{"formula": "MnZnSn2O6", "sg": "R3", "xc": "MACE-MPA-0 (machine-learned potential)", "bulk elastic modulus [GPa]": 145}
{"formula": "B2 TiAl", "sg": "Pm-3m", "xc": "PBEsol", "remark": "without LO-TO splitting", "highest optical phonon frequency at Γ [cm-1]": 323}
{"formula": "KSnF3", "sg": "P21/m", "xc": "rev-vdW-DF2", "remark": "doubtful: it includes the strain energy of another functional's geometry", "formation enthalpy [eV atom⁻¹]": -2.6}
{"formula": "GeSi3", "sg": "P-6m2", "xc": "SCAN", "calculated direct band gap [eV]": 1.083}
{"formula": "AgCuSc2Se4", "sg": "I-42m", "case": "+1.5% uniaxial strain along [001], other dimensions held", "xc": "PBEsol", "softest optical mode frequency at q = 0 (negative if unstable) [cm-1]": 16.31, "one-third of the trace of the high-frequency dielectric tensor": 8.321, "directionally averaged long-wavelength refractive index": 2.885}
{"formula": "VB3", "sg": "R-3m", "xc": "PBEsol", "second-order elastic constant C33 [GPa]": 262.6, "second-order elastic constant C44 [GPa]": 220.9, "VRH Poisson's ratio": 0.207, "longitudinal wave velocity of the polycrystalline aggregate [km/s]": 10.79, "transverse elastic wave velocity in the polycrystal [km/s]": 6.561, "Debye temperature ΘD from the average sound velocity [K]": 1068}
{"formula": "Cs2AgIrCl6", "sg": "P-3m1", "xc": "mBJ", "remark": "doubtful", "effective mass of electrons [m_0]": 2.33}
{"formula": "WMoSi2C4", "sg": "P3m1", "xc": "PET-OMat-S (machine-learned potential)", "softest optical mode frequency at q = 0 (negative if unstable) [cm-1]": 60.04}
{"formula": "Al8P3As4Sb", "sg": "Pm", "xc": "r²SCAN", "remark": "without LO-TO splitting", "highest optical phonon frequency at Γ [cm-1]": 446}
{"formula": "Zr2VCN", "sg": "C2", "xc": "r²SCAN", "unit cell dimension a [Å]": 9.479, "b [Å]": 5.527, "c-axis length [Å]": 6.084, "calculated density [g/cm³]": 6.516, "mean NN distance [Å]": 2.118, "conventional unit-cell parameter β [°]": 123.9}
{"formula": "GaAl2P2Sb", "sg": "I-4m2", "case": "at 1 GPa", "xc": "HSE06", "calculated band gap [eV]": 1.6}
{"formula": "MgCd3Te3Se", "sg": "R3m", "xc": "PBEsol", "formation enthalpy [eV atom⁻¹]": -0.5}